Simulation summary

Calculations on Cr<sub>4</sub>P<sub>3</sub> [C2/m] with DFT (r2SCAN) yield a formation energy of -0.50 eV per atom.

With DFT (r2SCAN), we obtain for Nb9Co4Ge [I4/mcm] a formation energy of -0.15 eV per atom.

Calculations on Rh<sub>3</sub>Si<sub>7</sub> [Im-3m] with DFT (r2SCAN) yield a formation energy of -0.41 eV per atom.

Calculations on La2Au4Al3Ge [P-4m2] with DFT (r2SCAN) yield a formation energy of -0.77 eV per atom.

With r²SCAN+rVV10, we obtain for Ra2AsI [R-3m] a formation energy of -1.62 eV per atom.

Calculations on Tl<sub>3</sub>CeU<sub>2</sub>Se<sub>6</sub> [C2/m] with r²SCAN+rVV10 yield a formation energy of -1.32 eV per atom.

Calculations on Zn6Ga [R-3] with DFT (r2SCAN) yield a formation energy of 0.10 eV per atom.

Calculations on Na<sub>3</sub>PaTi<sub>2</sub>S<sub>6</sub> [C2/m] with DFT (r2SCAN) yield a formation energy of -1.67 eV per atom.